| crystal | symmetry | case | theory | Voigt–Reuss–Hill shear modulus [GPa] | E_VRH [GPa] |
|---|---|---|---|---|---|
| RuAs2 | Pnnm | on the lattice of FeAs2 | DFT-PBEsol | 139.0 | 359.5 |